- Pb2SnZrO6 (space group Fm-3m): LDA (VWN) computed VBM–CBM gap 2.46 eV
- gamma-In2S3 (space group P-3m1), -2% biaxial strain in the (0001) plane: HSE06@PBE computed VBM–CBM gap 1.33 eV [measured: In2S3 (γ, P-3m1): optical gap 1.88 eV (300 K, As-doped, absorption)]
- GaAlN2 (space group P3m1), +0.8% biaxial strain in the (0001) plane: GLLB-SC computed VBM–CBM gap 4.14 eV
- Ge1 Mg2 O6 Si1 (space group R3): HSEsol computed VBM–CBM gap 5.60 eV
- cinnabar-type mercury selenide, (0001) in-plane biaxial strain of +1.5%: GW (G0W0@PBE) computed VBM–CBM gap 1.20 eV [measured: unstrained HgSe (F-43m): band gap 0.0 eV (zero-gap material)]
- TiTa2MoAl8 (space group Imm2): DFT (PBE) computed VBM–CBM gap 0.00 eV
- cubic aluminum antimonide, (111) in-plane biaxial strain of +4.5%: PBE0 computed VBM–CBM gap 1.55 eV [measured: unstrained AlSb (sphalerite, F-43m): band gap 1.6 eV (298 K)]
- InGaAlP3 (space group Cm): PBE0@PBE computed VBM–CBM gap 2.86 eV